Calculations on Ge substituting for Sb in BaSrAgSb (space group F-43m) (1 in 8) with DFT (LDA) (remark: doubtful: it includes the strain energy of another functional's geometry) yield a ΔE$_{sub}$ of 1.0 eV. Calculations on a tin substitutional on antimony in Sr$_4$SbTe$_3$ (space group Pm-3m) (1 in 4) with hybrid DFT (HSE06) yield a ΔE$_{sub}$ of 1.1 eV.